Calculated properties

Ti-doped InGaZnO₄ (R3m, 25% of Ga sites substituted, 3.1×10²¹ cm⁻³), crystal with Ga and Zn in separate layers, periodic array of neutral dopants, at the undoped r2SCAN lattice, site symmetry 3m
functional: r²SCAN
remark: not checked against measurements
mean nearest-neighbor distance of Ti: 1.922 Å
shortest nearest-neighbor distance of Ti: 1.885 Å
longest nearest-neighbor distance of Ti: 1.994 Å
displacement of Ti from the lattice site: 0.00 Å
magnetic moment per dopant: 0.31 μB
mean nearest-neighbor distance of the replaced atom in the undoped host: 1.932 Å